crystal & symmetry & system & theory & remark & result \\
\hline
zinc-blende SiGe & - & Hg$_{\mathrm{Si}}$ defect, an ordered alloy, charge 0, spin 1, about C3v symmetry, nucleus: Si with 4 Ge at 2.40 Å, 5.97 Å from the atom with the most spin, mean of 6 alike & HSE06 & the ground state is unsure; the isotropic part lacks core polarization & A$_{iso}$(²⁹Si) -3.00 MHz; ²⁹Si anisotropic HFCC A$_{aniso}$ (A∥ = A$_{iso}$ + 2A_aniso) -1.24 MHz \\
a 6-atom Mg cluster on bare monoclinic HfO2(-111) & - & lowest form found, unreacted with the surface & rev-vdW-DF2 & the same calculation in r2SCAN+rVV10 missed its lab check; a larger cell may hold a lower, longer shape; rests on an intact structure that is metastable against reacting with the surface; a cluster changed between flat and heaped in this method & per-atom dissociation energy of the supported cluster into isolated adatoms 0.17 eV; reaction energy for cluster(N) → cluster(N−1) + isolated adatom, all adsorbed -0.12 eV \\
product complex of the gas-phase ligand exchange Ni(Me-amd)2 + AlH3 → NiH(Me-amd) + AlH2(Me-amd) & - & singlet; Me-amd: N,N'-dimethylacetamidinate & PW6B95-D3(BJ)//ωB97X-D3(BJ) & not checked against measurements; spin-contaminated & enthalpy relative to the separated reactants at 298 K -223.9 kJ/mol \\
aqueous reaction Si(OH)$_{3}$-NH$_{2}$ + F⁻ (Si–N cleavage, SiN_x cluster model) & - & 6 further explicit waters, etchant at 1 mol/L, associative path & ωB97M-V/C-PCM//B3LYP-D4 & this method missed its lab check; ωB97M-V's Si-N barriers are far below those from measured etch rates & Gibbs free energy barrier at 25 °C (largest rise from the reactants or any preceding minimum) 43.2 kJ/mol; log10 of the Eyring rate constant per bond (s⁻¹) at 25 °C and 1 M etchant 5.2 \\
interstitial Si near the interface of HfO2/SiO2 on Si(001) & - & 1.7 Å into the amorphous SiO2 from interface 2, the first interface of SiO2 with HfO2, bonded to 2 O at charge +2, bonded to 3 O + 1 Si at charge 0 & HISS & one site in one model; includes a wider rearrangement of the stack; the defect moves or rebonds away from this site; not converged with the cell's size; the same calculation in HSE06 missed its lab check & effective electron correlation energy, U_eff, of the defect in charge state +1 0.60 eV \\
TiN(100) slab, bare before N was replaced by 2 O at 2.8 per nm² & - & recoil ejection of O from the surface, kick along the outward normal to the O atom, which has 1 O-Ti bond to the surface and is outermost, 0.71 nm² cell at 0 K & r2SCAN+rVV10 on r2SCAN geometries & not checked against measurements & E$_{removal}$ (neutral O to infinite separation, unrelaxed) 7.49 eV \\
a bilayer of GaSe-type GaInS2 (S-Ga-In-S from the bottom) midway between AbbA BaaB and AbbA CbbC stacking & - & sites lettered from the bottom, anions in capitals & LDA & not checked against measurements & energy relative to AbbA BaaB stacking 15.88 meV per unit cell; perpendicular distance between facing atomic planes of neighbouring layers 3.054 Å; electrostatic potential step Δφ across the slab (vacuum above minus below) -731.2 mV \\
−1.5% biaxially strained Si(001)-2×1 with H termination & - & neutral In atom on Si's site, 2.29 nm² cell & r2SCAN+rVV10 & - & mean length of the In atom's bonds to the host (in the top atomic layer) 2.65 Å; mean length of the In atom's bonds to the host (in the second atomic layer) 2.57 Å; mean length of the In atom's bonds to the host (in the third atomic layer (between the dimer rows)) 2.55 Å; mean length of the In atom's bonds to the host (in the third atomic layer (under a dimer row)) 2.54 Å; mean length of the In atom's bonds to the host (in the fourth atomic layer (between the dimer rows)) 2.54 Å; mean length of the In atom's bonds to the host (in the fourth atomic layer (under a dimer row)) 2.50 Å \\
carbon interstitial at the Σ75 asymmetric grain boundary (3 -4 0)/(2 -11 10) in face-centered cubic iridium, misorientation angle 52.2° & - & site ranked 145 of 160 from the most stable by a learned potential, 0.9 solute atoms per nm² & r2SCAN & not checked against measurements; it moved off that site as it relaxed & segregation energy vs. lowest-energy bulk site in Ir (E$_{seg}$ < 0: bound) -1.27 eV \\
NiSi & Pnma & Pt_Ni + H_i defect complex, MnP type structure, 96-site supercell & PBEsol on rescaled r2SCAN geometries & not checked against measurements; only an order of magnitude, with no vibrational entropy & base-10 logarithm of the mass-action constant for pair formation at 100 °C (dilute solution, concentrations per host atom) 0.6; base-10 logarithm of the mass-action constant for pair formation at 400 °C (dilute solution, concentrations per host atom) 0.4 \\
α-cristobalite SiO$_{2}$(101) surface with 4.9 single silanol groups per nm² & - & Si atom (in H3O2Si; bonded to 2 H and O, and to O of the surface) of the adsorbed product of the step O-SiH3* + H2O2 → O-SiH2(OOH)* + H2 (earlier: SiH3(NiPr2) binds at O-H and loses NiPr2 as HNiPr2), coverage 0.61 per nm² & r2SCAN ΔSCF on r2SCAN+rVV10 geometries & not checked against measurements; the product may have lower forms & Si 2p3/2 core-level shift (CLS) referenced to Si coordinated by 3 H and N in gas-phase SiH$_{3}$(NiPr$_{2}$) 1.39 eV; initial-state component of the Si 2p3/2 core-level binding energy shift, referenced to Si bonded to 3 H and N in isolated gas-phase SiH$_{3}$(NiPr$_{2}$) 1.62 eV; final-state effect on the silicon 2p3/2 binding-energy shift relative to silicon bonded to 3 H and N in gas-phase SiH$_{3}$(NiPr$_{2}$) -0.23 eV \\
clean Cu(110) & - & surface Cu atom (bonded to 7 Cu, and to C and Al of the adsorbate; 0.1 Å above the adsorbate-free surface's top heavy atom; one of 2 alike) beside the adsorbed product of the step AlMe3 → AlMe2* + Me*, coverage 0.93 per nm² & r2SCAN ΔSCF on r2SCAN+rVV10 geometries & its lab check passed, but had no case like this; the product may have lower forms & binding energy of the Cu 2p3/2 photoemission line (zero at the Fermi level, calibrated using one measured line) 932.73 eV; Cu 2p3/2 BE shift from the substrate signal -0.07 eV; Cu 2p3/2 core-level shift excluding final-state screening, relative to the same line of the substrate -0.20 eV; final-state relaxation term in BE(Cu 2p3/2) − BE(substrate Cu 2p3/2) 0.13 eV \\
antiparallel bilayer of H-WTe2 on PtS2 in AbC BaB stacking & - & sites lettered from the bottom, anions in capitals, strained to a common lattice & optB86b-vdW & not checked against measurements & valence-band maximum (VBM) vs. vacuum above the slab -4.870 eV; E$_{CBM}$ w.r.t. the vacuum above the top surface -4.444 eV \\
In-doped wurtzite CdS (P6₃mc) with 6.25% of the Cd sites replaced by In (1.2×10²¹ cm⁻³) & - & periodic array of neutral dopants, at the undoped r2SCAN+rVV10 lattice, no spin-orbit coupling & LAK on r2SCAN geometries & the same calculation in HSE06 missed its lab check & m*$_{opt}$ ∥ c (undoped host, rigid bands, same n) 0.490 m0; optical effective mass perpendicular to the c axis (undoped host, rigid bands, same electron concentration) 0.518 m0 \\
Ti$_{2}$N & P4$_{2}$/mnm & boron hopping between interstitial positions, in the slowest direction, within the (001) plane & PBEsol + harmonic transition-state theory on rescaled r2SCAN geometries and vibrations & not checked against measurements; one saddle of the network is mostly a move of host atoms, with an assumed prefactor & log₁₀ D (D in m²/s) at 100 °C -44.8; log₁₀ D (D in m²/s) at 400 °C -27.9; log₁₀ D (D in m²/s) at 800 °C -20.2; activation energy for diffusion from the Arrhenius slope at 400 °C 2.79 eV; log₁₀[D₀/(m² s⁻¹)] at 400 °C -7.0 \\
As on the Si site at the Si-terminated NiSi$_{2}$(111)/Si-terminated 3C-SiC(111) coincidence interface & - & one solute atom per 1.13 nm², matched at 9:13 surface cells, rotated by 13.9°, SiC strained by 2.9% and 2.9% & r2SCAN & this method missed its lab check; an idealized interface, with no sites tried inside the SiC; the conductor would break within itself first; includes a transfer of charge that parted faces wouldn't have & change in ideal work of separation per segregant atom, Rice-Wang thermodynamic model, segregant on the SiC fracture surface (negative if embrittling) -1.61 eV; areal change in work of separation caused by the solute (negative if embrittling), solute on the SiC fracture surface -0.23 J m-2 \\
the aqueous cleavage of the Si-F bond of Si(OH)3-F by OH⁻ & - & no further explicit waters, etchant at 1 mol/L, associative path & PBE0-D3(BJ)/SMD//B3LYP-D4 & this method missed its lab check; the change with temperature is unreliable; with so few waters the barrier may be far off & log10 of the Eyring rate constant per bond (s⁻¹) at 80 °C and 1 M etchant 3.9 \\
SrO/BaO superlattice (rock salt, (111) orientation) & - & 3 and 1 cation planes in turn, stress-free, space group R-3m, pseudocubic axes a ≤ b ≤ c, single domain at 0 K and fixed strain & r2SCAN+rVV10 with PBEsol's Born charges and ε∞ & not checked against measurements & out-of-plane ε$_{r}$ between E = ±1 MV/cm 21.1; ΔP$_{⊥}$ at an out-of-plane field of 1 MV/cm 1.78 μC/cm²; energy storage density (ESD) for a cross-plane field of 1 MV/cm 0.88 J/cm³ \\
aqueous deprotonation with ligand loss [Ce(C$_{2}$H$_{4}$NO$_{2}$)$_{2}$(H$_{2}$O)$_{5}$]⁺ → [Ce(C$_{2}$H$_{4}$NO$_{2}$)$_{2}$(OH)(H$_{2}$O)$_{3}$] + H$_{2}$O + H⁺ & - & ligand, in any protonation state: glycinate & ωB97M-V/C-PCM//B3LYP-D4 with no outer waters and a literature proton hydration energy & the same calculation in ωB97M-V/SMD missed its lab check & pKa (25 °C) 9.0 \\
reaction Ti(N(CH3)2)3Cp(g) + SiH3CH3(g) → TiSi(s) + 3 CH3NCH2(g) + 5/2 C2H4(g) + CH4(g) & - & - & rev-vdW-DF2 & this method missed its lab check, putting depositions too far uphill & E$_{elec}$(products) − E$_{elec}$(reactants) 3.84 eV; Gibbs free energy of reaction at 200 °C and 1 bar partial pressure of each gas 0.32 eV; Gibbs free energy of reaction at 300 °C and 1 bar partial pressure of each gas -0.37 eV; Gibbs free energy of reaction at 400 °C and 1 bar partial pressure of each gas -1.06 eV \\
amorphous indium gallium zinc oxide with an atomic ratio of In:Ga:Zn = 3:2:1 & - & Ga atom (bonded to 4 O; 2.29 Å from the defect) at interstitial H (charge -1; as H on metal; nearest metals In at 1.8 Å, Ga at 1.9 Å, Ga at 2.3 Å, In at 2.6 Å and Ga at 3.7 Å) & r2SCAN & not checked against measurements; a learned potential made the glass; usually not the lowest form at this charge; includes a lasting rearrangement of the glass; without the cell's charged background, about 0.2 eV higher per unit of positive charge; with the core hole its sign may differ & Ga 1s BE shift (initial state only) vs. mean Ga BE of the defect-free film -0.09 eV; Ga 1s BE shift (initial state only, same atom, defective minus pristine) -0.12 eV \\
reaction Ru(C6H6)(chd)* → Ru(cyclo[CCHCHCHCHCH])(chd)* + H* on Al-terminated RuAl(100) precovered with 1.2 chd per nm² & - & 1.61 nm² cell, chd: 1,3-cyclohexadiene & harmonic transition-state theory on r2SCAN+rVV10//rev-vdW-DF2 & the same calculation in rev-vdW-DF2 missed its lab check on clean surfaces' barriers; the barrier may be too low, as DFT didn't follow the whole path; any barrier to entering the layer is left out; may be too fast, as any rise to the separated fragments isn't counted & log10 of the reactive sticking probability at 300 °C, assuming no blocking by the layer -5.2 \\
amorphous Ga$_{2}$O$_{3}$ & - & Ga atom (bonded to 5 O; 3.28 Å from the defect) at an O vacancy holding one H (charge -1; as H on metal; the missing O was bonded to 3 Ga; nearest metals Ga at 1.7 Å, Ga at 1.7 Å, Ga at 2.0 Å, Ga at 3.3 Å and Ga at 3.3 Å) & r2SCAN & such values missed their lab check; a learned potential made the glass; metals trap two of the electrons & nuclear quadrupole coupling constant C_Q of ⁷¹Ga -13.6 MHz; EFG asymmetry parameter η 0.69 \\
isolated slab with 6 metal-atom layers built from bulk P42/nmc ZrO$_{2}$ in the (101) orientation & - & indexed on a 3.6 × 3.6 × 5.2 Å cell, bare, doped with 2 Y for Zr and 1 O vacancy per 45 Å² cell, dopants in the outermost cation layer & r2SCAN+rVV10 & not checked against measurements & layer-resolved mean bond-vector change on doping, cation layer 1 from the dopant side 0.48 Å; layer-resolved mean bond-vector change on doping, cation layer 2 from the dopant side 0.25 Å; layer-resolved mean bond-vector change on doping, cation layer 3 from the dopant side 0.07 Å; layer-resolved mean bond-vector change on doping, cation layer 4 from the dopant side 0.02 Å; layer-resolved mean bond-vector change on doping, cation layer 5 from the dopant side 0.02 Å; layer-resolved mean bond-vector change on doping, cation layer 6 from the dopant side 0.05 Å \\
SiH$_{2}$Cl adsorbate on delta-Ni$_{2}$Si(100) indexed with b < a < c, Ni termination, precovered with Cl at 5.7 nm⁻² & - & 1.05 nm² cell & rev-vdW-DF2 & - & d(Si_ads–Ni_surf), shortest 2.26 Å; d(Cl_ads–Ni_surf), shortest 2.25 Å; d(Si–H) in the adsorbate 1.49 Å; d(Si–Cl) in the adsorbate 2.20 Å \\
fluorine-terminated alpha-Al$_{2}$O$_{3}$(0001) with 15.3 bridging fluorine atoms per square nanometer & - & C atom (in CH2; bonded to 2 H, and to F and Al of the surface) of reacted CH2 (turned into CH2F (with F from the slab, on Al)), coverage 0.73 per nm² & r2SCAN+rVV10 & other products may be lower & smallest bond length d(C–H) 1.08 Å; longest C–H bond length 1.10 Å; C–F bond length to the surface 1.40 Å; C–Al bond length to the surface 2.07 Å; height h above the top non-H atom of the adsorbate-free slab 0.7 Å \\
fluorinated (111)-oriented bixbyite Y$_{2}$O$_{3}$ surface with 3.1 μ-F per nm² & - & F atom (in C5HF6O2; bonded to C; 3.2 Å above the adsorbate-free surface's top heavy atom; one of 3 alike) of reacted hexafluoroacetylacetone (enol) (split into C5HF6O2 (on Y) and H (on O)), coverage 0.52 per nm² & r2SCAN on r2SCAN+rVV10 geometries & other products may be lower & Bader charge on F in the ground state -0.66 e; F Bader charge (core-hole state, incl. hole charge) 0.07 e; core-hole-induced increase in the adsorbate's Bader electron count (overestimates CT) 0.09; spread of the F 1s initial-state shifts across like atoms (highest minus lowest) 0.11 eV \\
H interstitial in amorphous In-Ge-O (In:Ge = 5:1) & - & Fermi level at the conduction band minimum, against ½H2 & HSE06 (relaxed in HSE06) & a learned potential made the glass; not checked against measurements & σ of the defect formation energy E^f over all sampled sites for q = +1 0.28 eV; formation energy standard deviation across sites (charge -1, -1 state restricted to the hydride) 0.25 eV \\
(0001) face of hexagonal-phase La$_{2}$O$_{3}$ after hydroxylation, with OH at an areal density of 10.0 nm⁻² & - & O atom (in HO2; bonded to O, and to 3 La of the surface) of the adsorbed product of the step OH* + H2O2 → OOH* + H2O, coverage 0.83 per nm² & HSE06 ΔSCF on r2SCAN+rVV10 geometries & its lab check passed, but had no case like this; one of several forms of this termination; the surface is metastable, as it has a lower form; the substrate's O line converged slowly; the product may have lower forms; a little less sure, as it converged slowly & O 1s BE shift from the substrate signal 3.23 eV \\
hydrolytic Si–N scission mediated by aqueous NH$_{3}$ in a Si(NH$_{2}$)(OH)$_{2}$-NH$_{2}$ cluster representing silicon nitride & - & 3 further explicit waters, etchant at 1 mol/L, associative path & LC-ωPBE-D3(BJ)/SMD//B3LYP-D4 & this method missed its lab check; ωB97M-V's Si-N barriers are far below those from measured etch rates & Gibbs free energy barrier at 25 °C (largest rise from the reactants or any preceding minimum) 50.9 kJ/mol; log10 of the Eyring rate constant per bond (s⁻¹) at 25 °C and 1 M etchant 3.9 \\
the transition state for diffusion of B into the Al-terminated θ-CuAl2(001) surface & - & 1.4 B atoms/nm², between its most stable site up to 2.15 Å deep and that 2.15 to 5 Å deep & rev-vdW-DF2 & - & largest host-lattice atomic displacement u$_{max}$ 0.55 Å; host deformation energy 0.90 eV \\
Nb in place of one Ir atom 0.6 Å below the Si-terminated IrSi(011) surface & - & axes b < a < c & rev-vdW-DF2 & this method missed its lab check on pure metals & formation energy of substitutional Nb on the Ir site (referenced to the elemental solids) 1.04 eV; E$_{segr}$ from a like site at 3.5 Å depth to this site (negative if exothermic) 0.37 eV \\